DFT results

crystal  system  theory  remark  result
α-cristobalite SiO2(101) with 4.9 single silanols per nm²  band of the symmetric N-C stretch of CH3 bonded to N (mixed with the torsion of OH bonded to Si; the lower in wavenumber of 2 such; one mode per cell) at the reacting site after the step O-SiMe3* + SiH(NMe2)3 → O-SiH(NMe2)2* + SiMe3(NMe2) (earlier: SiMe3(NMe2) binds at O-H and loses NMe2 as HNMe2), 1.6 nm² cell  r2SCAN+rVV10  not checked against measurements; the product may have lower forms  per-cell infrared absorption intensity for light polarized normal to the surface 5.3 km/mol
otherwise H-covered Si(111)  band of the antisymmetric deformation of SiH3 bonded to Si (2 modes per cell) at the reacting site after the step Si2H6(g) → Si2H5* + H* (at two neighbouring top atoms (bare Si and bare Si)), 1.2 nm² cell  DFT-PBEsol  not checked against measurements; the product may have lower forms; rough, from few k-points  in-plane infrared intensity Ix + Iy per cell 62 km/mol
β-Si3N4(0001) with NH2 and NH coverages of 6.0 and 6.0 nm⁻²  band of the rock of CH3 bonded to C (mixed with the C-C stretch of CH3 bonded to C; 2 modes per cell) at the reacting site after the step N-H* + Ru(EtCp)(dmpd) → N-Ru(EtCp)* + Hdmpd (dmpd = 2,4-dimethylpentadienyl), cell area 1.5 nm²  r2SCAN+rVV10  not checked against measurements; the product may have lower forms  per-cell infrared absorption intensity for light polarized normal to the surface 0.1 km/mol